compound	system	functional	remark	initial-state Zn 1s core-level binding energy shift relative to the Zn average in the defect-free film [eV]	ΔE$_B$(Zn 1s, initial state) with respect to the same site in the defect-free cell [eV]
amorphous phase of In-Ga-Zn-O with 1:3:6 cation stoichiometry	Zn atom (bonded to 4 O; 3.64 Å from the defect) at interstitial H (charge -1; as H on metal; nearest metals Zn at 1.7 Å, Ga at 1.9 Å, Zn at 2.1 Å, Ga at 2.4 Å and Zn at 2.9 Å)	r2SCAN	not checked against measurements; a learned potential made the glass; usually not the lowest form at this charge; without the cell's charged background, about 0.2 eV higher per unit of positive charge; with the core hole its sign may differ	-0.02	0.20